Simulation summary

Hf2Sb in I4/mmm; r²SCAN; unscreened plasma energy of free electrons: 3.36 eV; least unscreened plasma energy over polarisations: 3.27 eV; lowest plasmon: 18.04 eV; sunlight absorbed by an opaque piece: 48 %; daylight through a 10 nm film: 18 %; width of hyperbolic range: 0.00 eV
tetragonal Y2Rh2Au in P4/mbm; r²SCAN; unscreened plasma energy of free electrons: 3.73 eV; least unscreened plasma energy over polarisations: 3.49 eV; lowest plasmon: 11.52 eV; plasmonic quality −ε1/ε2 at 633 nm: 0.03; sunlight absorbed by an opaque piece: 43 %; daylight through a 10 nm film: 19 %
hexagonal Ti2NbAlB8 in P6/mmm; r²SCAN; unscreened plasma energy of free electrons: 4.14 eV; least unscreened plasma energy over polarisations: 3.56 eV; sunlight absorbed by an opaque piece: 41 %; daylight through a 10 nm film: 19 %; width of hyperbolic range: 0.00 eV; mean interband ε2 from 800 to 2500 nm: 38
monoclinic SrCuIn in P2_1/m; r²SCAN; unscreened plasma energy of free electrons: 3.90 eV; least unscreened plasma energy over polarisations: 2.67 eV; lowest plasmon: 10.40 eV; plasmonic quality −ε1/ε2 at 633 nm: 0.32; sunlight absorbed by an opaque piece: 43 %; daylight through a 10 nm film: 35 %